Simulation summary

InAsO₄ (P2/c, No. 13) by G0W0 with the Wannier-Mott model (from r²SCAN) => energy of the lowest direct exciton by G0W0 and the Bethe-Salpeter equation 3.62 eV
K₂Ge₂O₃ (I2₁3, No. 199) by G0W0 with the Wannier-Mott model (from r²SCAN) => energy of the lowest direct exciton by G0W0 and the Bethe-Salpeter equation 3.26 eV
MgSnI4 (P-3m1) by G0W0 with the Wannier-Mott model (from r²SCAN) => energy of the lowest direct exciton by G0W0 and the Bethe-Salpeter equation 2.96 eV
tetragonal BiOBr (P4/nmm, No. 129) by G0W0 with the Wannier-Mott model (from r²SCAN) => energy of the lowest direct exciton by G0W0 and the Bethe-Salpeter equation 3.83 eV
BeTe (P6₃mc, No. 186) by G0W0 with the Wannier-Mott model (from r²SCAN) => energy of the lowest direct exciton by G0W0 and the Bethe-Salpeter equation 4.18 eV
TlBiO₂ (P2/c, No. 13) by G0W0 with the Wannier-Mott model (from r²SCAN) => energy of the lowest direct exciton by G0W0 and the Bethe-Salpeter equation 2.07 eV
CdCl₂ (P3̄m1, No. 164) by G0W0 with the Bethe-Salpeter equation (from r²SCAN) => energy of the lowest direct exciton by G0W0 and the Bethe-Salpeter equation 5.49 eV, calculated binding energy of the exciton that the optical gap counts 0.62 eV
spinel ZnGa₂O₄ (Fd3̄m, No. 227) by G0W0 with the Bethe-Salpeter equation (from r²SCAN) => energy of the lowest direct exciton by G0W0 and the Bethe-Salpeter equation 5.00 eV, calculated binding energy of the exciton that the optical gap counts 0.23 eV